First-principles data

1. Mn$_2$Li$_2$O$_5$ (C2): r2SCAN+U maximum on-site magnetic moment 2.65 μB, μ$_{0M}$ 0.86 T, energy of the lowest non-ferromagnetic order relative to the ferromagnetic state 3 meV per magnetic atom
2. PtNi$_2$Fe (P4/mmm): r2SCAN+rVV10 maximum on-site magnetic moment 3.35 μB, μ$_{0M}$ 1.28 T, absolute spin polarisation at the Fermi level 54 %, energy of the lowest non-ferromagnetic order relative to the ferromagnetic state 87 meV per magnetic atom